Q: What does PBE0-D3(BJ)//ωB97X-D3(BJ) give for the product complex of the gas-phase ligand exchange Pt(acac)2 + SiH2Cl2 → Pt(acac)Cl + SiH2ClOC(CH3)(CHC(CH3)(O)) (singlet; acac: acetylacetonate) (remark: not checked against measurements)?
A: The enthalpy at 298 K relative to the separated reactants is -28.0 kJ/mol.

Task: estimate the ωB97M-V//ωB97X-D3(BJ) result for the product complex of the gas-phase protolysis Pt(MeCp)(CH3)3 + HCOOH → Pt(HCOO)(CH3)3 + MeCpH (singlet; MeCpH: 1-methylcyclopentadiene) (remark: not checked against measurements).
Answer: enthalpy at 298 K relative to the separated reactants -26.2 kJ/mol

Q: What does PBE0-D3(BJ)//ωB97X-D3(BJ) give for the product complex of the vapor-phase ligand redistribution BBr3 + AlCl3 → BBr2Cl + AlBrCl2 (S = 0) (remark: not checked against measurements)?
A: The enthalpy at 298 K relative to the separated reactants is -46.8 kJ/mol.

Task: estimate the ωB97M-V//ωB97X-D3(BJ) result for an intermediate of the gas-phase ligand exchange Sc(MeCp)3 + AlH3 → ScH(MeCp)2 + AlH2(MeCp) (singlet, with both the old and the new bonds) (remark: not checked against measurements).
Answer: enthalpy at 298 K relative to the separated reactants -132.3 kJ/mol

Task: estimate the PBE0-D3(BJ)//ωB97X-D3(BJ) result for the pre-reaction complex of the gas-phase insertion SiHCl3 + SiH2 → SiH2ClSiHCl2 (S = 0) (remark: not checked against measurements).
Answer: enthalpy at 298 K relative to the separated reactants -39.3 kJ/mol

Task: estimate the PW6B95-D3(BJ)//ωB97X-D3(BJ) result for the reactant complex of the gas-phase reaction MoH2Cp2 + Si(OH)(OSiH3)3 → MoH(OSi(OSiH3)3)Cp2 + H2 (singlet; second reactant: a molecular model of a lone silanol; surface modeled: silica) (remark: not checked against measurements).
Answer: enthalpy at 298 K relative to the separated reactants -51.1 kJ/mol

Q: What does PBE0-D3(BJ)//ωB97X-D3(BJ) give for the entrance-channel complex of the gas-phase HfCl4 + Zn(C2H5)2 → Hf(C2H5)Cl3 + Zn(C2H5)Cl exchange reaction (S = 0) (remark: not checked against measurements)?
A: The enthalpy at 298 K relative to the separated reactants is -26.6 kJ/mol.

Task: estimate the ωB97M-V//ωB97X-D3(BJ) result for the reactant complex of the gas-phase abstraction Pt(CH3)2(CO)2 + H → Pt(CH2)(CH3)(CO)2 + H2 (doublet) (remark: not checked against measurements).
Answer: enthalpy at 298 K relative to the separated reactants 1.1 kJ/mol

Q: What does ωB97M-V//ωB97X-D3(BJ) give for the reactant complex of the gas-phase ligand exchange Ru(C2H5)Cp(CO)2 + AlH3 → RuHCp(CO)2 + AlH2(C2H5) (singlet) (remark: not checked against measurements)?
A: The enthalpy at 298 K relative to the separated reactants is -34.6 kJ/mol.

Task: estimate the r2SCAN-D4//ωB97X-D3(BJ) result for the entrance-channel complex of the gas-phase PtF6 + AlCl3 → PtClF5 + AlCl2F exchange reaction (S = 1) (remark: not checked against measurements; strong spin-orbit coupling is left out).
Answer: enthalpy at 298 K relative to the separated reactants -162.8 kJ/mol

Task: estimate the PBE0-D3(BJ)//ωB97X-D3(BJ) result for an intermediate of the gas-phase ligand exchange CoCp2 + AlCl3 → CoCpCl + AlCpCl2 (doublet, with both the old and the new bonds) (remark: not checked against measurements).
Answer: enthalpy at 298 K relative to the separated reactants -54.3 kJ/mol

Q: What does ωB97M-V//ωB97X-D3(BJ) give for the reactant complex of the gas-phase ligand exchange SiH(CH3)3 + Al(CH3)3 → Si(CH3)4 + AlH(CH3)2 (singlet) (remark: not checked against measurements)?
A: The enthalpy at 298 K relative to the separated reactants is -29.5 kJ/mol.

Task: estimate the ωB97M-V//ωB97X-D3(BJ) result for the pre-reactive complex of the abstraction NiCl2 + H → NiCl + HCl in the gas phase (spin doublet) (remark: not checked against measurements).
Answer: enthalpy at 298 K relative to the separated reactants -136.3 kJ/mol

Q: What does r2SCAN-D4//ωB97X-D3(BJ) give for an intermediate complex in the ligand exchange Ni(CH2CHCH2)2 + AlCl3 → Ni(CH2CHCH2)Cl + Al(CH2CHCH2)Cl2 in the gas phase (total spin 0, having both the existing and the new bonds) (remark: not checked against measurements)?
A: The enthalpy at 298 K relative to the separated reactants is -103.6 kJ/mol.

Task: estimate the PW6B95-D3(BJ)//ωB97X-D3(BJ) result for the reactant complex of the gas-phase reaction Si(CH3)3(NHSi(CH3)3) + SiH3OH → Si(CH3)3(OSiH3) + Si(CH3)3(NH2) (singlet; second reactant: a molecular model of a lone silanol, in its smallest model; surface modeled: silica) (remark: not checked against measurements).
Answer: enthalpy at 298 K relative to the separated reactants -28.8 kJ/mol

Q: What does r2SCAN-D4//ωB97X-D3(BJ) give for the reactant complex of the gas-phase ligand exchange Pt(acac)2 + AlH3 → PtH(acac) + AlH2(acac) (singlet; acac: acetylacetonate) (remark: not checked against measurements)?
A: The enthalpy at 298 K relative to the separated reactants is -79.3 kJ/mol.

Q: What does ωB97M-V//ωB97X-D3(BJ) give for the product complex of the gas-phase reaction Hf(CH3O)3Cp + Si(OH)(NH2)3 → Hf(OSi(NH2)3)(CH3O)2Cp + CH3OH (singlet; second reactant: a molecular model of a silanol on nitride; surface modeled: silicon nitride) (remark: not checked against measurements)?
A: The enthalpy at 298 K relative to the separated reactants is -81.6 kJ/mol.

Task: estimate the r2SCAN-D4//ωB97X-D3(BJ) result for the reactant complex (RC) for MoO2Br2 + C6H5OH → MoO2(OC6H5)Br + HBr in the gas phase (singlet; second reactant: a molecular model of a phenolic hydroxyl; surface modeled: an oxidised carbon mask, or a resist) (remark: not checked against measurements).
Answer: enthalpy at 298 K relative to the separated reactants -26.4 kJ/mol

Task: estimate the PW6B95-D3(BJ)//ωB97X-D3(BJ) result for an intermediate complex in the ligand exchange IrF6 + SiCl4 → IrClF5 + SiCl3F in the gas phase (quartet, whose only reacting bonds are the old Ir-F and the new Si-F) (remark: not checked against measurements; strong spin-orbit coupling is left out).
Answer: enthalpy at 298 K relative to the separated reactants 46.3 kJ/mol

Q: What does PBE0-D3(BJ)//ωB97X-D3(BJ) give for the reactant complex of the gas-phase reaction Hf(N(CH3)2)3Cp + Si(NH2)4 → Hf(NHSi(NH2)3)(N(CH3)2)2Cp + HN(CH3)2 (singlet; second reactant: a molecular model of an amino group; surface modeled: silicon nitride) (remark: not checked against measurements)?
A: The enthalpy at 298 K relative to the separated reactants is -34.7 kJ/mol.

Q: What does ωB97M-V//ωB97X-D3(BJ) give for the encounter complex for gas-phase formation of Rh(N(CH3)2)(PF3)2 and SiH3Cl from RhCl(PF3)2 and SiH3N(CH3)2 by ligand exchange (S = 0) (remark: not checked against measurements)?
A: The enthalpy at 298 K relative to the separated reactants is -126.2 kJ/mol.

Task: estimate the PBE0-D3(BJ)//ωB97X-D3(BJ) result for an intermediate complex in the ligand exchange CuCl + Al(CH3)3 → Cu(CH3) + Al(CH3)2Cl in the gas phase (total spin 0, having both the existing and the new bonds) (remark: not checked against measurements).
Answer: enthalpy at 298 K relative to the separated reactants -155.3 kJ/mol

Task: estimate the PBE0-D3(BJ)//ωB97X-D3(BJ) result for the reactant complex of the gas-phase oxidative addition Ru(CO)3 + HCl → RuHCl(CO)3 (singlet) (remark: not checked against measurements).
Answer: enthalpy at 298 K relative to the separated reactants -68.9 kJ/mol

Q: What does PW6B95-D3(BJ)//ωB97X-D3(BJ) give for the pre-reactive complex for the protonolysis reaction SiH2Cl2 + (CH3)2NNH2 → SiHCl2NHN(CH3)2 + H2 in the gas phase (S = 0) (remark: not checked against measurements)?
A: The enthalpy at 298 K relative to the separated reactants is -32.5 kJ/mol.

Task: estimate the PBE0-D3(BJ)//ωB97X-D3(BJ) result for the reactant complex of the gas-phase reaction MoO2Br2 + Si(OH)(CH3)(OSiH3)2 → MoO2(OSi(CH3)(OSiH3)2)Br + HBr (singlet; second reactant: a molecular model of a silanol beside a methyl; surface modeled: a low-k organosilicate) (remark: not checked against measurements).
Answer: enthalpy at 298 K relative to the separated reactants -44.9 kJ/mol

Task: estimate the PBE0-D3(BJ)//ωB97X-D3(BJ) result for the reactant complex of the gas-phase protolysis Al(CH3)3 + HN(CH3)2 → Al(N(CH3)2)(CH3)2 + CH4 (singlet) (remark: not checked against measurements).
Answer: enthalpy at 298 K relative to the separated reactants -115.2 kJ/mol

Q: What does ωB97M-V//ωB97X-D3(BJ) give for the entrance-channel complex of the gas-phase ZnCl2 + AlH(CH3)2 → ZnHCl + Al(CH3)2Cl exchange reaction (S = 0) (remark: not checked against measurements)?
A: The enthalpy at 298 K relative to the separated reactants is -90.7 kJ/mol.

Task: estimate the PW6B95-D3(BJ)//ωB97X-D3(BJ) result for an intermediate complex in the ligand exchange NiCl2 + BH3 → NiHCl + BH2Cl in the gas phase (triplet, both the breaking and the forming bonds present) (remark: not checked against measurements).
Answer: enthalpy at 298 K relative to the separated reactants -129.9 kJ/mol

Task: estimate the PBE0-D3(BJ)//ωB97X-D3(BJ) result for the MoOCl4···Si(OH)(OSiH3)3 pre-reactive complex leading to Mo(OSi(OSiH3)3)(OH)Cl4 in the gas phase (singlet; second reactant: a molecular model of a lone silanol; surface modeled: silica) (remark: not checked against measurements).
Answer: enthalpy at 298 K relative to the separated reactants -66.3 kJ/mol

Q: What does r2SCAN-D4//ωB97X-D3(BJ) give for the reactant complex of the gas-phase abstraction Cu(acac)2 + OH → Cu(CH3C(O)CHC(CH2)O)(acac) + H2O (triplet; acac: acetylacetonate) (remark: not checked against measurements)?
A: The enthalpy at 298 K relative to the separated reactants is -65.4 kJ/mol.

Task: estimate the PW6B95-D3(BJ)//ωB97X-D3(BJ) result for the entrance-channel complex of the gas-phase NbBr5 + Al(C2H5)3 → Nb(C2H5)Br4 + Al(C2H5)2Br exchange reaction (S = 0) (remark: not checked against measurements).
Answer: enthalpy at 298 K relative to the separated reactants -51.4 kJ/mol

Q: What does PBE0-D3(BJ)//ωB97X-D3(BJ) give for the reactant complex of the gas-phase reaction Al(CH3CH(CH3)O)(CH3)2 + Si(O)(OSiH3)3 → Al(CH3C(CH3)O)(CH3)2 + Si(OH)(OSiH3)3 (doublet; second reactant: a molecular model of a non-bridging oxygen, which is an Si-O radical; surface modeled: silica) (remark: not checked against measurements)?
A: The enthalpy at 298 K relative to the separated reactants is -279.4 kJ/mol.